ZnInGaO4 (R3m), interstitial Au, in the growth that favours it most, with chemical potentials relative to the elements of 0 eV for Au by r2SCAN with HSE06 band edges + a hydrogenic model with r2SCAN's band mass (remark: a lower state may be missing; not checked against measurements) => defect formation energy ΔH_D,q (q = 0, E_F = E_V) 4.51 eV
rearranged amorphous Al2O3 with F, one impact of a neutral 15 eV Ar atom, perpendicular incidence, path 1.32 Å from F lying 0.7 Å above the top and 1.45 Å from Al lying 0.5 Å below the top, slab temperature 0 K, at the time of largest force on the projectile by DFT (r2SCAN) (remark: not checked against measurements; one trajectory, not a mean; a learned potential made the glass) => relative potential energy (reference: substrate at rest, projectile far from the surface) 5.45 eV
In-Ga-Zn oxide (amorphous, 3:2:1 metal atomic ratio), O atom (bonded to 3 In and 1 Ga; 3.57 Å from the defect) at interstitial H (charge +1; as a hydroxyl; nearest metals Zn at 2.3 Å, Ga at 2.4 Å, In at 2.6 Å, Ga at 3.0 Å and In at 3.0 Å) by DFT (r2SCAN) (remark: such values missed their lab check; a learned potential made the glass) => NQCC C_Q for ¹⁷O 1.93 MHz, EFG asymmetry parameter η 0.72
gaseous SeMe(tBu), name: (tert-butyl)(methyl)selenium by ωB97X-D3(BJ) => Hirshfeld charge of the selenium atom -0.02 e, Hirshfeld charge on the CH₃ ligand 0.00 e, net Hirshfeld charge on the tert-butyl fragment 0.01 e